At the r2SCAN meta-GGA level, an In atom (bonded to 5 O; to 6 O without the defect; 2.46 Å from the defect) at interstitial H (charge -1; as H on metal; nearest metals Ga at 1.6 Å, In at 2.5 Å, In at 2.5 Å, Zn at 2.6 Å and Ga at 2.6 Å) in amorphous InGaZnO4 of low density (5.53 g/cm³) (remark: such values missed their lab check, which had only other elements; a learned potential made the glass; usually not the lowest form at this charge) shows a quadrupole coupling C_Q of ¹¹⁵In of -232 MHz and a field-gradient asymmetry η of 0.67.